crystal  method  remark  adsorption energy referenced to the free atom, for the incorporated or reconstructed state [eV]
Os/1T-PtSe2 monolayer (single adatom)  r2SCAN+rVV10  this method missed its lab check on metal adatoms; functionals disagree on its spin; one such structure, met by chance  -5.377
lone W adatom on the Ga-alloyed Cu(100) surface, with Ga in 25% of top-layer sites  r2SCAN+rVV10  this method missed its lab check on metal adatoms; functionals disagree on its spin; the added element's arrangement is assumed; one such structure, met by chance  -4.992
lone W adatom on the Au-alloyed Mo(110) surface, with Au in 25% of top-layer sites  r2SCAN+rVV10  this method missed its lab check on metal adatoms; the added element's arrangement is assumed; one such structure, met by chance  -8.579
a single Ta adatom on Au(111) under 3% of biaxial tension  r2SCAN+rVV10  this method missed its lab check on metal adatoms; a lower site may have been missed; probably depends on the cell's size; one such structure, met by chance  -6.859
single Cu atom adsorbed at an A-type, square-microfaceted step of Mg(0001)  r2SCAN+rVV10  this method missed its lab check on metal adatoms; one such structure, met by chance  -3.611
individual Rh atom on an uncovered InP(110) substrate  r2SCAN+rVV10  this method missed its lab check on metal adatoms; one such structure, met by chance  -4.808
single Ir adatom at a close-packed step of Ag(100)  r2SCAN+rVV10  this method missed its lab check on metal adatoms; one such structure, met by chance  -5.152
one Al adatom at the triangular-microfaceted B step of the Zn(0001) surface  r2SCAN+rVV10  this method missed its lab check on metal adatoms; one such structure, met by chance  -3.304
Co/Al(111) (single adatom, 3% biaxial tensile strain)  r2SCAN+rVV10  this method missed its lab check on metal adatoms; one such structure, met by chance  -4.996
single Si adatom on 4H-SiC(0001), with one H on each top Si atom  r2SCAN+rVV10  not checked against measurements; one such structure, met by chance  -2.922